Crystal & Space group & Case & Functional & Remark & Result \\
\hline
Zr₃S(100) surface & I-4 & 10.7 Å film & HSE06 & - & calculated band gap 0.00 eV \\
LiAgAl₂Se₄ & I-4 & - & PBEsol+D3(BJ)+U & - & calculated widest gap near the Fermi level 1.951 eV; calculated gap between filled and empty levels 1.951 eV \\
Sr₂Rh₃PtGa₄ & P-4m2 & - & TASK & - & density of states within about 0.4 eV of the Fermi level 0.346 states/eV per atom \\
V₇Zn & R-3m & Mg on the Zn site, 1 in 4 & HSE03 & - & density of states within about 0.4 eV of the Fermi level 0.865 states/eV per atom \\
HfZrVTe₄Se₂ & P1 & - & HSE06+D3(BJ) & doubtful: it includes the strain energy of another functional's geometry & formation energy -0.96 eV per atom \\
FeF₂ & C2/m & - & HSE06 & not the ground state; doubtful & calculated band gap 2.72 eV \\
Pd₃Se(110) surface & Cmcm & 13.6 Å film & BLYP & doubtful: it includes the strain energy of another functional's geometry & surface energy 0.65 J/m² \\
Y₈SiSe₃S₄ & R-3m & Cl on the Se site, 1 in 6 & r2SCAN & - & density of states within about 0.4 eV of the Fermi level 0.367 states/eV per atom \\
Mg₂AuAg & P4/mmm & neutral vacant Au site, 32-atom cell, from the pure elements & r2SCAN-L & doubtful: it includes the strain energy of another functional's geometry & formation energy 1.25 eV \\
Mg₆Pd₂Zn(11-20) surface & P-3m1 & 9.2 Å film & HSE06 & doubtful & density of states within about 0.2 eV of the Fermi level 0.321 states/eV per atom \\
rock-salt NbC & Fm-3m & Sb on the Nb site, 1 in 16 & r2SCAN+SOC & - & substitution energy 6.15 eV \\
Sc₃In₃AlN₇ & R3m & neutral vacant N site (site 3 of 7), 42-atom cell & r2SCAN+SOC & - & calculated widest gap near the Fermi level 0.853 eV; calculated gap between filled and empty levels 0.000 eV \\